At the r2SCAN + SOC level, MnS2 [Pnnm, #58] shows an orbital moment μ_L of Mn for spins parallel to the a axis of 0.004 μB and a Mn orbital moment for magnetization along the b axis of 0.004 μB.
According to r2SCAN + SOC, CrAgS2 [R3m, #160] has a Cr orbital magnetic moment (spin quantization axis along c) of -0.016 μB and an orbital moment μ_L of Cr for spins parallel to the a axis of -0.020 μB.
According to r2SCAN + SOC, K2MnF4 [I4/mmm] has a Mn orbital magnetic moment (spin quantization axis along c) of 0.002 μB and a m_orb(Mn) for M ∥ [110] of 0.002 μB.
At the r2SCAN + SOC level, Ni12CrGe3 [P4/mmm, #123] shows a Cr orbital magnetic moment (spin quantization axis along c) of -0.005 μB and an orbital moment μ_L of Cr for spins parallel to the a axis of 0.004 μB.